Calculated properties

Formula  Symmetry  Case  Method  Result
La$_3$In$_4$Al$_2$  C2/m  -  r2SCAN  electric field gradient V$_{zz}$ at Al 1.59 ×10²¹ V/m²; EFG asymmetry (Al) 0.00; Al NQCC (absolute value) 5.62 MHz; highest pure quadrupole resonance frequency of aluminum 1.69 MHz
Ga3AsTe3  Cm  -  r2SCAN+rVV10  volume 28 Å3/atom
Na3Pa2NpTe6  C2/m  -  r2SCAN+rVV10  magnitude of the Pa spin magnetic moment with spin-orbit coupling 1.33 μB; magnitude of the Np spin magnetic moment with spin-orbit coupling 3.75 μB
Rb$_2$Cu$_3$AcF$_{12}$  R$\bar{3}$m  -  r2SCAN  net magnetization 0.17 T; spin polarisation P(E$_F$) -100 %
CaFeTi2O6  P42/nmc  -  r2SCAN+U  total magnetic moment per atom 0.4 μB/atom
K$_2$TlCrI$_6$  R$\bar{3}$  -  HSE06  calculated minimum direct band gap 1.81 eV; calculated fundamental gap including spin–orbit effects 1.68 eV
Fe5Si  P-3m1  -  r2SCAN  spectral position of the reflectivity minimum 400 nm; reflectance at the dip 46 %
BiAuIn4Se8  R3m  -  r2SCAN  bandgap (r2SCAN, SOC not included) 0.17 eV
MnIn$_2$O$_5$  Pnma  -  r2SCAN+U  average Mn Bader charge 2.04 e; average In Bader charge 1.98 e; average O Bader charge -1.20 e
K2HfCl6  P21/c  -  HSE06  calculated E$_g$ 5.6 eV
CaPd$_2$Al$_3$  P6/mmm  -  r2SCAN  partial DOS of Ca 3d states at E$_F$ per eV and Ca atom 0.36; partial DOS of Pd 4d states at E$_F$ per eV and Pd atom 0.14; partial DOS of Al 3p states at E$_F$ per eV and Al atom 0.34
Ag$_2$SbBr$_5$  Cm  Sb-121 Moessbauer spectrometry  r2SCAN+rVV10  Sb isomer shift relative to InSb -5.83 mm/s; Sb Mössbauer quadrupole coupling constant e²qQ 8.44 mm/s; electric field gradient V$_{zz}$ at Sb -19.2 ×10²¹ V/m²; EFG asymmetry (Sb) 0.10